Computed values

LaAlN2 (P4/nmm); r²SCAN+rVV10; calculated band gap: 0.24 eV
NdZnSbO (P4/nmm); r2SCAN (remark: 4f moments left out); net magnetic moment μ: 0.00 μB per atom
K2HgCd2Te4(001) surface (Ibam); r2SCAN; γ_surf: 0.16 J/m^2
Na4Al3Ge3O12(NO2) (Cc), spin polarization neglected; r2SCAN; calculated direct band gap: 3.34 eV
RhZr2N2Se2 (R-3m); r2SCAN; net magnetic moment μ: 0.14 μB per atom
Hf2B3Sb (C2/m), spin polarization neglected; r²SCAN+rVV10; atomic volume: 13.8 Å³/atom
Ti7Ir2C6 (P-3m1); r2SCAN; theoretical density: 7.85 g/cc; formation energy ΔEcp relative to the most competing phases: 101 meV per atom; cohesion energy: 7.04 eV atom⁻¹; total density of states (TDOS) at EF: 0.19 per eV per atom
Li2LaAlTe4 (I-42m); r²SCAN+rVV10; bulk modulus: 38 GPa
KBaPdTaO6 (F-43m); r²SCAN+rVV10; calculated direct band gap: 0.91 eV
schafarzikite-type zinc antimonite; HSE06; calculated direct band gap: 3.58 eV
CuGe2N3(310) surface (Cmc21); r2SCAN; γ_surf: 1.43 J/m^2
ZnSc4Ga2GeS12 (P21); derived from HSE06, and from the study of doping limits (r²SCAN, against HSE06's band edges); Fermi energy range ΔEF between the two doping limits: 0.71 eV
Zn3As2O6 (zinc orthoarsenite) (Pbam); r2SCAN; theoretical density: 4.26 g/cc; formation energy ΔEcp relative to the most competing phases: -28 meV per atom; cohesion energy: 3.99 eV atom⁻¹; vs observed: density = 4.28 g/cm³ (reinerite, calculated from X-ray cell)
Pr3IrTe2 (C2/m); r2SCAN; theoretical density: 7.70 g/cc; formation energy ΔEcp relative to the most competing phases: 27 meV per atom; total density of states (TDOS) at EF: 0.62 per eV per atom
NaAlTe2 (I-42d); r²SCAN+rVV10; net magnetic moment μ: 0.00 μB per atom
NaLi2Sr2GaAs2Te2 (P21/c); r²SCAN+rVV10; calculated band gap: 1.58 eV